Compound	Case	Theory	Result
one He atom on free-standing single-layer 1H-MoS2 bearing one top-face O-for-S substitution	physisorption minimum, upper side of the sheet	HSE06-D3(BJ) on r²SCAN+rVV10 geometries	theoretical gap between the filled and empty levels at Γ (in a periodic sheet of 81 atoms) 2.12 eV
one HCl molecule on free-standing monolayer h-BN with a 13-atom hole (the three rings about one B) whose 9 rim atoms each carry one H	in its physisorption well	HSE06-D3(BJ) on r²SCAN+rVV10 geometries	theoretical gap between the filled and empty levels at Γ (in a periodic sheet of 92 atoms) 5.19 eV